Computed values

crystal, symmetry, case, method, computed min. direct gap [eV]
Sr₄SeS₂Te, Pmmm, same cell size and shape as Ba₄SeS₂Te, DFT (LDA), 2.049
In₂Se₂BrI, Cm, same cell size and shape as In₂Te₂BrI, RS-DDH, 3.104